Calculated properties

[HSE] NdHf2F11 (space group #72) (remark: 4f levels left out): calculated minimum vertical gap between the valence and conduction bands = 8.98 eV
[HSE] Gd2Hf2O7 (space group Fd-3m): calculated minimum vertical gap between the valence and conduction bands = 5.01 eV